At the r2SCAN+rVV10 level, orthorhombic Ba3F11Ta [#36] shows a density ρ of 5.82 g/cm^3, an energy above the lowest-energy combination of other phases of 18 meV per atom and a cohesive energy (E_coh) of 5.63 eV per atom.